First-principles data

Compound & Symmetry & Case & Functional & Remark & Formation energy [eV] \\
\hline
Ge1 In7 Sr2 & P$\bar{4}$m2 & neutral In vacancy ($\mathrm{V_{In}}$) (site 3 of 5), 30-atom cell, from the pure elements & PET-MAD-S 1.6 (machine-learned potential) & - & 0.15 \\
PdPt3Ge2 & Pmc21 & neutral Pt vacancy (site 1 of 3), 24-atom cell, from the pure elements & PET-MAD-S 1.6 (machine-learned potential) & doubtful: it relaxed to a cell whose proportions differ from the given one's by over 8% & 0.74 \\
NaSr4B3N6 & Im-3m & neutral N vacancy, 28-atom cell, from the pure elements & DFT-HSE06 & doubtful: it includes the strain energy of another functional's geometry & 4.19 \\
Ge1 La1 P1 Pd1 & P4/nmm & neutral La vacancy ($\mathrm{V_{La}}$), 32-atom cell, from the pure elements & PET-MAD-S 1.6 (machine-learned potential) & - & 5.21 \\
B1 Ba2 Ge2 Ir2 & C2/m & neutral B vacancy ($\mathrm{V_{B}}$), 28-atom cell, from the pure elements & DFT-r2SCAN & - & 1.71 \\
Au3Cu7Ga4 & P-1 & neutral Ga vacancy (next to 3 Au and 7 Cu), 28-atom cell, from the pure elements & DFT-r2SCAN & - & 0.99 \\
ordered Hf$_{0.8}$Zr$_{0.2}$S$_{1.6}$Te$_{0.4}$ & P3m1 & neutral antisite Zr on the Hf sublattice ($\mathrm{Zr_{Hf}}$) (site 4 of 4), 45-atom cell, from the pure elements & HSE06+D3(BJ) & doubtful: it includes the strain energy of another functional's geometry & -0.09 \\
Hf2RhAl3 & R-3m & neutral Rh-on-Hf antisite, 24-atom cell, from the pure elements & DFT-PBEsol & - & -0.17 \\
In2 Mg1 Pd1 Pt2 Zr3 & Cm & neutral Zr self-interstitial ($\mathrm{Zr_{i}}$), 27-atom cell, from the pure elements & DFT-PBEsol & - & 3.29 \\
ordered Sn$_{0.25}$Si$_{0.75}$ & Pmmn & neutral antisite Si on the Sn sublattice ($\mathrm{Si_{Sn}}$), 32-atom cell, Sn-rich & GAM & doubtful: it includes the strain energy of another functional's geometry & -0.39 \\
Cu4 Nb4 Si4 Ta1 & I4/m & neutral Cu vacancy ($\mathrm{V_{Cu}}$), 26-atom cell, from the pure elements & DFT-r2SCAN & - & 1.32 \\
Au1 Pd5 Sr8 & I$\bar{4}$ & neutral antisite Au on the Pd sublattice ($\mathrm{Au_{Pd}}$) (site 2 of 2), 28-atom cell, from the pure elements & DFT-HSE06 & doubtful: it includes the strain energy of another functional's geometry & 0.06 \\